KPaSe2S in P4/mmm
functional: r²SCAN+rVV10 shifted to the HSE06 gap
long-wavelength index of refraction: 2.76
electronic dielectric constant: 7.64
n(589 nm): 2.92
static electronic birefringence: 0.131
589 nm birefringence: 0.033
absorption threshold for vertical transitions at α = 1 μm⁻¹: 1.66 eV

Te2I in Pnma
functional: r²SCAN+rVV10 shifted to the HSE06 gap
long-wavelength index of refraction: 3.88
electronic dielectric constant: 15.1
n(589 nm): 5.23
static electronic birefringence: 1.367
589 nm birefringence: 2.847
absorption threshold for vertical transitions at α = 1 μm⁻¹: 1.13 eV

C5H8N4O6 in P-1
functional: r²SCAN+rVV10 shifted to the HSE06 gap
long-wavelength index of refraction: 1.76
electronic dielectric constant: 3.11
n(589 nm): 1.83
static electronic birefringence: 0.523
589 nm birefringence: 0.636
Abbe number (νd): 11

LaMgAuTe3 in P2_1/m
functional: r²SCAN shifted to the HSE06 gap with spin–orbit coupling
long-wavelength index of refraction: 3.58
electronic dielectric constant: 12.8
n(589 nm): 4.05
static electronic birefringence: 0.731
589 nm birefringence: 0.336
absorption threshold for vertical transitions at α = 1 μm⁻¹: 0.47 eV

InB5O8(OH)2 in C2
functional: r²SCAN shifted to the HSE06 gap
long-wavelength index of refraction: 1.68
electronic dielectric constant: 2.83
n(589 nm): 1.69
static electronic birefringence: 0.045
589 nm birefringence: 0.046
Abbe number (νd): 89

CsCuAuBr6 in P1
functional: r²SCAN+rVV10 shifted to the HSE06 gap
long-wavelength index of refraction: 2.18
electronic dielectric constant: 4.77
n(589 nm): 2.78
static electronic birefringence: 0.617
589 nm birefringence: 1.423
absorption threshold for vertical transitions at α = 1 μm⁻¹: 2.00 eV

MnIn2AlS6 in C2/c
functional: r²SCAN shifted to the HSE06 gap
long-wavelength index of refraction: 2.76
electronic dielectric constant: 7.61
n(589 nm): 3.03
static electronic birefringence: 0.261
589 nm birefringence: 0.518
absorption threshold for vertical transitions at α = 1 μm⁻¹: 1.36 eV

Ba2HoSbO6 in Fm-3m
functional: r²SCAN shifted to the HSE06 gap
remark: 4f levels left out
long-wavelength index of refraction: 1.93
electronic dielectric constant: 3.73
n(589 nm): 1.96
Abbe number (νd): 47
absorption threshold for vertical transitions at α = 1 μm⁻¹: 6.15 eV
calculated optical absorption onset relative to Eg: 0.54 eV

CaSF in I4/mmm
functional: r²SCAN shifted to the HSE06 gap
long-wavelength index of refraction: 1.90
electronic dielectric constant: 3.61
n(589 nm): 1.94
static electronic birefringence: 0.166
589 nm birefringence: 0.179
Abbe number (νd): 30

TiSi2O6 in Pbca
functional: r²SCAN shifted to the HSE06 gap
long-wavelength index of refraction: 1.66
electronic dielectric constant: 2.74
n(589 nm): 1.68
static electronic birefringence: 0.056
589 nm birefringence: 0.062
Abbe number (νd): 42

CsNa2PSe4 in I-42m
functional: r²SCAN+rVV10 shifted to the HSE06 gap
long-wavelength index of refraction: 2.06
electronic dielectric constant: 4.24
n(589 nm): 2.15
static electronic birefringence: 0.027
589 nm birefringence: 0.028
absorption threshold for vertical transitions at α = 1 μm⁻¹: 3.40 eV

LuNbN2 in P6_3/mmc
functional: r²SCAN shifted to the HSE06 gap
long-wavelength index of refraction: 4.02
electronic dielectric constant: 16.2
n(589 nm): 5.11
static electronic birefringence: 0.636
589 nm birefringence: 0.754
absorption threshold for vertical transitions at α = 1 μm⁻¹: 0.75 eV

CsRb2K(TeO3)2 in P321
functional: r²SCAN shifted to the HSE06 gap
long-wavelength index of refraction: 1.70
electronic dielectric constant: 2.90
n(589 nm): 1.74
static electronic birefringence: 0.081
589 nm birefringence: 0.092
Abbe number (νd): 29

Ba2LaOsO6 in Fm-3m
functional: r²SCAN shifted to the HSE06 gap
long-wavelength index of refraction: 2.20
electronic dielectric constant: 4.84
n(589 nm): 2.34
absorption threshold for vertical transitions at α = 1 μm⁻¹: 2.82 eV
calculated optical absorption onset relative to Eg: 0.87 eV
absorption threshold for vertical transitions at α = 10 μm⁻¹: 2.90 eV

Cs2NaRhH6 in P-3m1
functional: r²SCAN shifted to the HSE06 gap
long-wavelength index of refraction: 1.73
electronic dielectric constant: 3.01
n(589 nm): 1.78
static electronic birefringence: 0.011
589 nm birefringence: 0.012
Abbe number (νd): 24

La(SeO4)Cl in C2/m
functional: r²SCAN shifted to the HSE06 gap
long-wavelength index of refraction: 1.77
electronic dielectric constant: 3.12
n(589 nm): 1.79
static electronic birefringence: 0.108
589 nm birefringence: 0.117
Abbe number (νd): 43